| Crystal | Method | Remark | Standard deviation across samples of the thermodynamic (+2/0) transition level, each charge state at its most stable site [eV] |
|---|---|---|---|
| O vacancy in amorphous Ga–Zn–O with a cation ratio Ga:Zn of 5:1 | HSE06 hybrid DFT | a learned potential made the glass; not checked against measurements; the RPA puts such levels lower in energy | 0.12 |